Calculated properties

Nb5Ge3 (110) surface (I4/mcm) / r²SCAN+rVV10 / surface energy 2.57 J/m2
double perovskite La2CoPtO6 / r²SCAN+U / net magnetic moment 0.00 μB/atom